First-principles data

According to DFT-LDA, AgMgZn$_{4}$ (space group P$\bar{6}$, #174) (remark: doubtful: the cell and its end members may not have kept one structure) has an energy of mixing from AgZn5 and AgMg5 in the P-62m structure of -18.26 meV/atom.